## low-cristobalite SiO2(101) (single-silanol coverage: 4.9 nm⁻²), band of the Si-O stretch of OH bonded to Si (mixed with the motion of the slab's own bonds; 3 modes per cell) at the reacting site after the step Y-O-H* + HfCl4 → Y-O-HfCl3* + HCl (earlier: YCp3 binds at O-H and loses Cp as CpH, then H2O replaces the grafted group's Cp with OH, releasing CpH (twice)), A_cell = 1.6 nm²
rev-vdW-DF2 results
remark: one OH had gained or lost an atom beforehand, which the equation doesn't show; the product may have lower forms
average bond length for the stretching mode: 1.646 Å

## a-InGaZnO4 terminated by OH at an areal density of 6.9 nm⁻², band of the O-H stretch of hydrogen-bonded OH bonded to Ga and In (one mode per cell) at the reacting site before the step O-H* + O-AlCl2* → (O)2AlCl* + HCl (earlier: AlCl3 monomer binds at O-H and loses Cl as HCl), A_cell = 1.2 nm²
DFT (PBEsol) results
remark: such values missed their lab check in r2SCAN+rVV10; one small patch, and a learned potential made the glass; other bonds also changed, which the equation doesn't show
harmonic vibrational wavenumber ν̃: 3121 cm-1

## monoclinic hafnium oxide, N–Li complex (N_O–Li_i), charge +1, spin 1/2, on the O site with 3 Hf at a mean 2.08 Å, about C1 symmetry, nucleus: O with 3 Hf at 2.03 to 2.16 Å, 2.86 Å from the atom with the most spin
HSE06 hybrid DFT results
remark: this charge is never the stable one
l = 1 component of the spin population in the atom's PAW sphere: 0.019 electrons

## amorphous SiO2 network averaging 1/6 OH group per Si atom (model stoichiometry Si36O75H6), reaction Si-O + H2S → Si-SH + H-O of one molecule with one Si-O bond, one bond selected for low E_TS, r = 1.61 Å, CN(attacked Si) = 4 O, CN(leaving O) = 2 Si, θ(Si–O–Si) = 140°
PBE0-D3(BJ) on r²SCAN+rVV10 geometries results
remark: barely checked against measurements; the glass is a bond-switching model; probably about 0.2 eV too low, to judge by coupled cluster on molecules; the highest of 2 saddles
energy of the activated complex relative to the free gas and the bare glass: 1.00 eV
E_TS − E(lowest state of the molecule beside the bond): 1.53 eV

## amorphous phase of In-Ga-Zn-O with 2:1:2 cation stoichiometry, O atom (neighbours In at 2.06 Å (which has 6 O), In at 2.08 Å (4 O), In at 2.16 Å (5 O)), undefected host, quenched structure no. 7, broadening width 1 eV, energies corrected to reproduce the experimental peak in ZnO
r²SCAN with half a core hole results
remark: not checked against measurements; a learned potential made the glass
O K-edge absorption cross section at the 1st of 3 peaks: 0.92 Mb
O K-edge absorption cross section at the 2nd of 3 peaks: 0.99 Mb
O K-edge XANES peak cross-section (peak 3 of 3): 0.84 Mb

## reaction Ir(cod)Cp(g) + 33/2 O2(g) → Ir(s) + 13 CO2(g) + 3/2 H2(g) + 7 H2O(g), cod: 1,5-cyclooctadiene
RPBE//rev-vdW-DF2 results
remark: this method missed its lab check, putting depositions too far uphill
ΔE_rxn (electronic): -67.84 eV
ΔG at 200 °C with each gas at 1 bar: -70.20 eV
ΔG at 300 °C with each gas at 1 bar: -70.72 eV
ΔG at 400 °C with each gas at 1 bar: -71.25 eV

## near-interface Si dangling bond with three Si back-bonds at HfO2/Si(001), 0.6 Å into the Si from interface 1, the upper (001) face of Si against HfO2, total charge 0, reaction: Si-H + NH3 → Si-NH2 + H2
r²SCAN + harmonic transition-state theory results
remark: one path at one site in one model; the bonds that change differ from those named; only H's modes are counted, with one too many at the saddle; no tunnelling; not checked against measurements
k_f,H/k_f,D at 125 °C: 1.7
k_f,H/k_f,D at 400 °C: 1.3
reverse H/D kinetic isotope effect at 125 °C: 0.8
reverse H/D kinetic isotope effect at 400 °C: 1.0

## SiH3Cl* → SiH2Cl* + H* on Co/Si-terminated CoSi(100) with 1.9 EtCp/nm² preadsorbed, lateral cell area: 1.56 nm²
optB88-vdW//rev-vdW-DF2 results
remark: the same calculation in rev-vdW-DF2 missed its lab check on clean surfaces' barriers; it may split as it lands
forward activation barrier from the adsorbed reactant: 0.48 eV

## O vacancy near the interface of SiO2 on Si3N4 (model 2), a-SiO2 side, 5.4 Å from interface 1, site with 2 Si nearest neighbors, Fermi level at the valence band maximum of a-Si3N4, O2 molecule reference
HSE06 hybrid DFT results
remark: one site in one model; not checked against measurements
E_f (q = 0): 5.18 eV

## 2H-stacked MoS2 (P63/mmc) in which selenium substitutes for 1% of the sulfur atoms (impurity density 3.7×10²⁰ cm⁻³), neutral dopants periodically arranged in the layered bulk, cell fixed to the undoped r2SCAN+rVV10 one, spin-orbit interaction omitted
TASK on r²SCAN+rVV10 geometries results
remark: not checked against measurements
energy of the conduction valley at K relative to the valley between Γ and K (undoped host): -0.072 eV
change on doping in the energy of the conduction valley at K relative to the valley between Γ and K: 0.009 eV

## amorphous phase of In-Ga-Zn-O with 2:3:1 cation stoichiometry, O atom (of a hydroxyl; neighbours Ga at 2.02 Å (which has 5 O), Ga at 2.04 Å (6 O), Ga at 2.23 Å (5 O); H at 0.969 Å; 0.97 Å from the defect) at interstitial H (charge -1; as a hydroxyl; nearest metals Ga at 2.4 Å, Ga at 2.5 Å, In at 2.6 Å, Ga at 2.7 Å and In at 2.9 Å)
r²SCAN ΔSCF results
remark: a learned potential made the glass; it may ionize in a larger cell; metals trap two of the electrons, and in HSE06 such forms are almost never as stable as charge +1; without the cell's charged background, about 0.2 eV higher per unit of positive charge
O 1s BE shift vs. mean O BE of the defect-free film: 1.35 eV

## adsorbate-free Co(0001), surface Co atom (bonded to H and 9 Co, and to Si of the adsorbate; 0.1 Å above the adsorbate-free surface's top heavy atom; one of 3 alike) beside the adsorbed product of the step SiH3* → SiH2* + H* (earlier: SiH4 dissociates at its bond to H), coverage 1.19 × 10¹⁴ cm⁻²
RPBE ΔSCF on r²SCAN+rVV10 geometries results
remark: its lab check passed, but had no case like this; its calibration, in a metal, may not carry over; the product may have lower forms; about the mean of a spin-split line
Co 2p3/2 BE (vs. E_F, one-point calibration to experiment): 778.25 eV

## tetragonal MoSi2 (molybdenum disilicide) (I4/mmm), migration of the B interstitial, highest TS for 3D diffusion, B coordination: 4 Si + 2 Mo, off-lattice host Si
r2SCAN meta-GGA results
net Bader charge of boron: -0.76 e
boron atomic volume V from Bader partitioning: 9.8 Å^3

## monolayer PbSnSSe adopting the SnS structure, with Sn and S located above Pb and Se, diagonal polar variant, own equilibrium lattice constants
DFT (PBEsol) results
remark: not checked against measurements
ΔE vs. the polar structure: 6.80 meV per 4-atom cell

## pristine Cu(111) surface, reaction Cl* + SiH3* → SiH3Cl (ligand's removal by a reducing agent's fragment; following SiH3Cl → SiH3* + Cl*; the grafted Si is bonded to three Cu of the surface), lateral cell area of 0.88 nm²
r²SCAN+rVV10 results
Bader charge of the reacting Si atom at the transition state: 1.96 e
Bader charge of the reacting H atom at the transition state: -0.56 e
Bader charge of the reacting Cl atom at the transition state: -0.60 e

## amorphous In-Zn-O with In:Zn = 1:3, O atom (bonded to 1 In and 3 Zn at 2.01 to 2.10 Å), quenched sample no. 6, free of defects
r²SCAN with semicore states results
remark: such values missed their lab check; a learned potential made the glass; the sign means little, as η is near 1
oxygen-17 quadrupolar coupling C_Q: 2.23 MHz

## wurtzite GaN (P63mc), Mn on Ga's site next to interstitial H, net spin 3 μB at charge +2 and 4 μB at charge +1
HISS results
remark: the pair isn't bound at some charges; the carrier changes its orbital on the way; such barriers missed their lab check, and real ones can be far lower
classical hole-capture energy barrier from the crossing of the configuration-coordinate curves, initial charge +1: 0.08 eV
hole capture barrier from Marcus theory (initial charge state +1): 0.09 eV

## shorted FeCAP made of (001)-oriented Pca21 Hf0.5Zr0.5O2 and (111)-oriented, vanadium-terminated VN electrodes, 8 cation planes thick, ordered alloy, rock-salt VN strained to fit the film, abrupt single-domain model, polarization counted from cubic fluorite, polarized from bottom to top, with one O moved from the film's outermost layer into the electrode at the bottom interface, one per 79 Å², neutral cell, planes counted from the interface that the polarization points away from
r²SCAN+rVV10 results
remark: not checked against measurements; an electrode reconstructed; the defect may be spread over several sites
average cation charge from Bader analysis in cation layer 1: 2.36 e
average cation charge from Bader analysis in cation layer 2: 2.67 e
average cation charge from Bader analysis in cation layer 3: 2.67 e
average cation charge from Bader analysis in cation layer 4: 2.67 e
average cation charge from Bader analysis in cation layer 5: 2.67 e
average cation charge from Bader analysis in cation layer 6: 2.67 e

## Cu diffusion along the coincidence interface of Ru(0001) with N-terminated wurtzite AlN(000-1), 4:3 heterointerface supercell, azimuthal angle 30°, misfit strain of 0.5% and 0.5% accommodated in AlN
r2SCAN meta-GGA results
remark: this method missed its lab check; an idealized interface
ΔE_seg (reference: most stable solute site in bulk Ru, negative = segregation favored): -0.64 eV

## the gas-phase protolysis Al(CH3CH(CH3)O)(CH3)I + HI → Al(CH3CH(CH3)O)I2 + CH4
ωB97X-D3(BJ) results
d(Al-C) for the reacting bond of reactant 1: 1.93 Å
Mayer bond index for the Al-C bond that reacts in the first reactant: 1.14
q(Al) (Hirshfeld, reactant 1): 0.55 e
H–I bond length (reacting bond, second reactant): 1.61 Å
MBO(H–I) for the reacting bond in the second reactant: 0.99

## polar orthorhombic Pca21 phase of HfO2 codoped with nitrogen on 3.12% and hydrogen on 3.12% of the anion sites, mechanically free Hf32O60N2H2 cell, single-domain switching by way of Pbcm, oxygen traversing the cation layers
DFT (PBEsol) results
remark: the same calculation in r2SCAN+rVV10 missed its lab check; real films switch at far lower fields
intrinsic E_c from the steepest slope of the path (forward): 19.5 MV/cm
backward intrinsic coercive field (maximum-slope estimate from the switching path): 19.5 MV/cm

## MgZnO2 (Pmc21), Au on Mg's site, an ordered alloy
DD-RSH-CAM results
remark: this method missed its lab check on levels
zero-phonon energy for hole capture at a centre of charge -1: 3.28 eV
lattice reorganization energy λ (h⁺ capture, initial q = -1): 0.99 eV
mean phonon energy ħω for hole capture at q = -1: 48 meV
HR factor S, lower limit (h⁺ capture, charge state -1): 20.5
classical NMP hole-capture barrier (initial charge state -1): 1.31 eV
emission maximum assuming radiative hole capture by a center of charge -1: 2.28 eV

## diamond (carbon), Ge–vacancy pair (Ge_C–V_C), charge -1, spin 1/2, about C2h symmetry, nucleus: C with 4 C at 1.52 to 1.56 Å, 1.52 Å from the atom with the most spin, mean of 4 alike
r²SCAN on HSE06 geometries results
atomic spin population (Voronoi partitioning): 0.005 electrons

## an O vacancy near the interface of ZrO2/SiO2 on Si(001), 1.7 Å into the amorphous SiO2 from interface 3, the second interface of SiO2 with ZrO2, at a site bonded to 2 Si
r2SCAN meta-GGA results
remark: one site in one model; one charge is only metastable; includes a wider rearrangement of the stack; not converged with the cell's size; the same calculation in HSE06 missed its lab check
thermodynamic charge-state transition energy (+2/0) from the top of the silicon valence band: -0.21 eV